Calculated properties

Formula & Symmetry & System & Functional & Remark & Result & expt. \\
\hline
MgZn$_{2}$TeO$_{6}$ & C2/c & at T = 300 K & r2SCAN meta-GGA & - & lattice thermal conductivity 12 W/(m K); isotopically pure lattice thermal conductivity 12 W/(m K); lattice thermal conductivity in 100 nm grains 5.5 W/(m K); lattice thermal diffusivity 4.4 mm²/s; isochoric heat capacity 2.70 MJ/(m³ K); heat capacity weighted anharmonic linewidth percent of frequency 1.4 & - \\
Sr$_{6}$GaRu$_{2}$O$_{12}$ & C2/m & at T = 600 K & r2SCAN meta-GGA & metallic, and in good metals electrons carry most of the heat; the lattice part leaves out scattering by electrons, so may be too high & lattice thermal conductivity (a) 1.9 W/(m K); lattice thermal conductivity (b) 2.0 W/(m K); lattice thermal conductivity (c) 1.9 W/(m K) & - \\
Ga$_{4}$SnSb$_{2}$Se & I$\bar{4}$2m & at T = 600 K & r2SCAN+rVV10 & - & lattice thermal conductivity 4.9 W/(m K); isotopically pure lattice thermal conductivity 4.9 W/(m K); lattice thermal conductivity in 100 nm grains 2.8 W/(m K); lattice thermal diffusivity 3.3 mm²/s; isochoric heat capacity 1.49 MJ/(m³ K); heat capacity weighted anharmonic linewidth percent of frequency 2.0 & - \\
AlB2-type yttrium diboride & P6/mmm & at T = 600 K & r2SCAN meta-GGA & metallic, and in good metals electrons carry most of the heat; by r2SCAN, their part is 50 W/(m K) at 300 K; the lattice part leaves out scattering by electrons, so may be too high & lattice thermal conductivity 19 W/(m K); isotopically pure lattice thermal conductivity 19 W/(m K); lattice thermal conductivity in 100 nm grains 12 W/(m K); lattice thermal diffusivity 5.9 mm²/s; isochoric heat capacity 3.12 MJ/(m³ K); heat capacity weighted anharmonic linewidth percent of frequency 1.8 & - \\
BaAs$_{2}$O$_{6}$ & P$\bar{3}$1m & at T = 600 K & r2SCAN meta-GGA & - & lattice thermal conductivity 5.4 W/(m K); isotopically pure lattice thermal conductivity 5.4 W/(m K); lattice thermal conductivity in 100 nm grains 4.5 W/(m K); lattice thermal diffusivity 2.0 mm²/s; isochoric heat capacity 2.77 MJ/(m³ K); heat capacity weighted anharmonic linewidth percent of frequency 2.4 & - \\
Sr6SnO8 & Fm-3m & at 300 K & r2SCAN meta-GGA & - & lattice thermal conductivity 5.4 W/(m K); isotopically pure lattice thermal conductivity 5.4 W/(m K); lattice thermal conductivity in 100 nm grains 3.3 W/(m K); lattice thermal diffusivity 2.6 mm²/s; isochoric heat capacity 2.07 MJ/(m³ K); heat capacity weighted anharmonic linewidth percent of frequency 2.6 & - \\
MnNbVO$_{6}$ & Cm & at T = 300 K & r2SCAN+U & - & lattice thermal conductivity (a) 2.2 W/(m K); lattice thermal conductivity (b) 3.3 W/(m K); lattice thermal conductivity (c) 1.9 W/(m K) & - \\
Tm$_{6}$UO$_{12}$ & R$\bar{3}$ & at T = 300 K & r2SCAN meta-GGA & - & lattice thermal conductivity (a) 4.6 W/(m K); lattice thermal conductivity (b) 4.6 W/(m K); lattice thermal conductivity (c) 6.5 W/(m K) & - \\
CaGaB$_{3}$O$_{7}$ & Cmme & at T = 300 K & r2SCAN meta-GGA & - & lattice thermal conductivity (a) 7.4 W/(m K); lattice thermal conductivity (b) 9.7 W/(m K); lattice thermal conductivity (c) 7.2 W/(m K) & - \\
CuAu-I Ga$_{0.5}$Al$_{0.5}$As & - & at T = 300 K & r2SCAN meta-GGA & - & lattice thermal conductivity 43 W/(m K); isotopically pure lattice thermal conductivity 44 W/(m K); lattice thermal conductivity in 100 nm grains 15 W/(m K); lattice thermal diffusivity 26 mm²/s; isochoric heat capacity 1.64 MJ/(m³ K); heat capacity weighted anharmonic linewidth percent of frequency 0.33 & Ga0.5Al0.5As (alloy, F-43m): thermal conductivity = 11 W/(m K) (alloy) \\
LaMnOSe$_{2}$ & C2/m & at T = 600 K & r2SCAN meta-GGA & metallic, and in good metals electrons carry most of the heat; the lattice part leaves out scattering by electrons, so may be too high & lattice thermal conductivity (a) 1.7 W/(m K); lattice thermal conductivity (b) 2.0 W/(m K); lattice thermal conductivity (c) 1.3 W/(m K) & - \\
Th$_{2}$N$_{2}$Se & P$\bar{3}$m1 & at T = 300 K & r2SCAN meta-GGA & - & lattice thermal conductivity (a) 19 W/(m K); lattice thermal conductivity (b) 19 W/(m K); lattice thermal conductivity (c) 8.0 W/(m K) & - \\